Calculated properties

DFT (PBEsol) gives a 2D form of Zn3SiGe2S9 an average nearest-neighbor distance ⟨d_NN⟩ of 2.304 Å, a thickness t measured between outermost atomic centres of 6.002 Å, an a of 6.069 Å, a mean separation ⟨d⟩ between silicon and its 6 closest neighbors of 2.325 Å and a mean separation ⟨d⟩ between germanium and its 6 closest neighbors of 2.472 Å.